Simulation summary

monoclinic Pt4ZrS5Se5 (space group Cm, No. 8), two-dimensional crystal, 2 ML | HISS+SOC (remark: doubtful) | electron affinity χ 4.8 eV
rhombohedral Al5P2As2Sb (space group R3m, No. 160) | r²SCAN | harmonic mean of the directional hole effective masses 0.295 m0
trigonal PtKO6I(11-20) surface (space group P312, No. 149), 10.4 Å thick film | r2SCAN+D3(BJ)-ATM | surface energy 1.2 J/m2
Sc3ZnGa3Ge2 (space group P-62m), (10-10) surface, 11.8 Å film | r²SCAN | electronic DOS in a window of about ±0.2 eV centered on the Fermi energy 0.400 states/eV per atom
monoclinic ZrSbSe (space group C2/m, No. 12), point defect Mo_Sb, 1/10 substitution | r2SCAN+SOC | electronic DOS in a window of about ±0.4 eV centered on the Fermi energy 0.295 states/eV per atom
hexagonal ZnNi3Sc2 (space group P6_3/mmc, No. 194) | PET-OMat-S (machine-learned potential) | lowest optical-branch frequency at the BZ center (negative for an imaginary mode) 81.00 1/cm
GeScGaTe4 (space group I-4) | HSE | harmonic mean of the directional hole effective masses 0.566 m0
Tl2MnCl2Br4 (space group I4/mmm), neutral Cl interstitial, 36-atom cell | r²SCAN (remark: doubtful) | M_tot per cell 13 μ_B
monoclinic AlGa4InSb6 (space group P2, No. 3), neutral point defect In_Ga (site 2 of 2), supercell of 24 atoms | r2SCANh | calculated widest band gap in the vicinity of the Fermi level 0.975 eV | calculated energy of the lowest unoccupied state relative to the highest occupied state 0.975 eV
TaNbAgS4, sheet | r²SCAN | cell length a 3.377 angstrom | vertical distance between the top and bottom atoms 10.38 angstrom
hexagonal Au2Nb (space group P6/mmm, No. 191), point defect Sc_Nb, 1/9 substitution | HSE (remark: doubtful) | substitution energy E_sub -1.8 eV
MnAl (space group P4/mmm) | GGA-PBEsol | electronic DOS in a window of about ±0.4 eV centered on the Fermi energy 0.595 states/eV per atom | spin polarisation in the vicinity of the Fermi level -40.16 % | largest on-site spin moment 2.286 μ_B; vs experiment: MnAl (τ, P4/mmm): ordered moment = 1.94 μB (for Mn)
tetragonal CrTi4N4 (space group I4/m, No. 87) | r²SCAN | cell length a 6.592 angstrom | unit-cell edge length c 4.239 angstrom | density 5.400 g/cm3 | average nearest-neighbor distance 2.016 angstrom | average distance from Ti to its 5 nearest neighbors 2.088 angstrom
monoclinic ordered Hf1.5Zr0.5O (space group C2/m, No. 12) | MACE-MPA-0 (machine-learned potential) | G_VRH 84.31 GPa | E_VRH 221.6 GPa | maximum zone-centre phonon frequency ω_max of the modelled cell 406.0 1/cm | ν_VRH 0.314 | aggregate compressional wave velocity V_P 5.136 km s⁻¹ | transverse sound velocity v_t of the polycrystalline aggregate 2.674 km s⁻¹
monoclinic IrBa3O6(010) surface (space group C2/m, No. 12), 12.0 Å thick film | r²SCAN (remark: not the ground state) | valence band maximum below the vacuum level 3.9 eV
rhombohedral NiRhTi2Sb2(11-20) surface (space group R3m, No. 160), 4.2 Å thick film | PBEsol+SOC | valence band maximum below the vacuum level 4.2 eV
tetragonal Al3ZnCo2 (space group P4/mmm, No. 123) | r2SCAN+rVV10 | electronic DOS in a window of about ±0.2 eV centered on the Fermi energy 0.233 states/eV per atom | spin polarisation in the vicinity of the Fermi level 46.00 % | largest on-site spin moment 0.785 μ_B
Ba5Ag (space group P4/mmm) | vdW-DF-C09 | electronic DOS in a window of about ±0.4 eV centered on the Fermi energy 1.124 states/eV per atom
Mg2Cd3STe4 (space group Cm), (010) surface, 4.5 Å film | PET-OMAD-S (machine-learned potential) | surface energy 0.3 J/m2
rhombohedral ordered TaSe0.25S1.75 (space group R3m, No. 160) | SCAN+rVV10 | electronic DOS in a window of about ±0.4 eV centered on the Fermi energy 0.426 states/eV per atom | ΔH_mix relative to TaSe2 (R-3m) and TaS2 (R-3m) 0.521 meV atom⁻¹
tetragonal Cu5YLa4(110) surface (space group P4/mmm, No. 123), 5.0 Å thick film | r²SCAN | work function 2.7 eV
tetragonal ZnCu2Cl4(101) surface (space group I-42m, No. 121), 14.2 Å thick film | r²SCAN | electron affinity χ 3.7 eV
tetragonal Al4Ga3ZnSr2 (space group P-4m2, No. 115), neutral point defect Ga_Al (site 1 of 3), 40-atom supercell, referenced to the pure elements | r²SCAN | energy of formation 0.0 eV
tetragonal Ni3La2P4 (space group P-4m2, No. 115) | r²SCAN | electronic DOS in a window of about ±0.4 eV centered on the Fermi energy 0.387 states/eV per atom